| Compound | System | Functional | Remark | Result |
|---|---|---|---|---|
| Co occupying Si sites at the coincidence-lattice interface of tetragonal MoSi2(110) against Ti-terminated TiN(111) | substituting at the Si site of greatest compression, areal density one solute per 0.71 nm², 4:9 cell matching, rotation angle 0.1°, TiN in-plane strains of 0.9% and 0.6% | DFT (r2SCAN) | not checked against measurements; an idealized interface, with no sites tried inside the TiN | energy change on moving the solute from a substitutional site in bulk MoSi2 to the segregation site -0.57 eV |
| substitutional Mn on Mo sites at the MoSi2(110)/TaN(0001) interface (tetragonal MoSi2, Ta-terminated WC-type TaN) | 1 solute per 0.71 nm², 4:9 surface unit cell match, twist angle 0.1°, TaN strain 2.8% and 2.5% | DFT (r2SCAN) | not checked against measurements; an idealized interface, with no sites tried inside the TaN | minimum segregation energy over all sites, relative to a substitutional site in bulk MoSi2 (negative if bound) -0.98 eV |